First-principles data

We ran DFT-r2SCAN on trigonal NaSc₆N₂ (space group P-3m1) (remark: the magnetic order is undecided) and found that its maximum local magnetic moment is 0.48 μ_B, its magnetization is 0.15 T, its magnitude of the spin polarisation P at the Fermi energy is 0.00 % and its magnetic energy difference ΔE = E_other − E_FM (lowest-energy other order) is 0.0 meV per magnetic atom.
When double perovskite La₂MnTiO₆ is calculated with r2SCAN+U, the maximum local magnetic moment is 4.18 μ_B, the magnetization is 0.00 T and the magnetic energy difference ΔE = E_other − E_FM (lowest-energy other order) is -3 meV per magnetic atom.
When triclinic MgFe₅V₆O₂₄ (space group P1) is calculated with r2SCAN+U (remark: the magnetic order is undecided), the maximum local magnetic moment is 3.96 μ_B, the magnetization is 0.00 T and the magnetic energy difference ΔE = E_other − E_FM (lowest-energy other order) is -7 meV per magnetic atom.
We ran r2SCAN+rVV10 on Ag12Cd6Sn4MoSiTe12Se12 (space group C2) (remark: the magnetic order is undecided) and found that its maximum local magnetic moment is 1.28 μ_B, its magnetization is 0.02 T and its magnetic energy difference ΔE = E_other − E_FM (lowest-energy other order) is 0.0 meV per magnetic atom.
We ran DFT-r2SCAN on tetragonal Sr₄PdO₅ (space group I4/m) and found that its maximum local magnetic moment is 1.12 μ_B, its magnetization is 0.00 T and its magnetic energy difference ΔE = E_other − E_FM (lowest-energy other order) is -154 meV per magnetic atom.
When triclinic Ag₃AuRu₂(SO₄)₆ (space group P-1) is calculated with DFT-r2SCAN (remark: the magnetic order is undecided), the maximum local magnetic moment is 0.83 μ_B, the magnetization is 0.05 T and the magnitude of the spin polarisation P at the Fermi energy is 100 %.
We ran DFT-r2SCAN on monoclinic Pb₃BiRu₄O₁₃ (space group Cm) and found that its maximum local magnetic moment is 1.11 μ_B, its magnetization is 0.01 T and its magnitude of the spin polarisation P at the Fermi energy is 28 %.
We ran r2SCAN+rVV10 on trigonal Rb₂Ca₇ (space group P-3m1) and found that its maximum local magnetic moment is 0.08 μ_B, its magnetization is 0.00 T, its magnitude of the spin polarisation P at the Fermi energy is 0.00 % and its magnetic energy difference ΔE = E_other − E_FM (lowest-energy other order) is -19 meV per magnetic atom.
We ran DFT-HSE06 on orthorhombic Al₂VO₅ (space group Cmcm) (remark: the magnetic order is undecided) and found that its maximum local magnetic moment is 0.77 μ_B, its magnetization is 0.15 T and its magnetic energy difference ΔE = E_other − E_FM (lowest-energy other order) is 0.0 meV per magnetic atom.
When triclinic CuTa₁₂Mo₁₁O₄₈ (space group P1) is calculated with r2SCAN+U, the maximum local magnetic moment is 1.71 μ_B, the magnetization is 0.01 T and the magnetic energy difference ΔE = E_other − E_FM (lowest-energy other order) is -63 meV per magnetic atom.
We ran r2SCAN+D3 on hexagonal Hf₄Te₅ (space group P6₃/mmc) (remark: the magnetic order is undecided) and found that its maximum local magnetic moment is 0.21 μ_B, its magnetization is 0.06 T, its magnitude of the spin polarisation P at the Fermi energy is 44 % and its magnetic energy difference ΔE = E_other − E_FM (lowest-energy other order) is 2 meV per magnetic atom.
We ran DFT-r2SCAN on monoclinic Sc₇Hf₁₂TiMo₄N₂₄ (space group C2) and found that its maximum local magnetic moment is 0.47 μ_B, its magnetization is 0.00 T, its magnitude of the spin polarisation P at the Fermi energy is 0.00 % and its magnetic energy difference ΔE = E_other − E_FM (lowest-energy other order) is -5 meV per magnetic atom.